Calculations on NaHg2 (space group P6/mmm) with DFT (PBEsol) yield a Debye temperature ΘD from the average sound velocity of 134.4 K.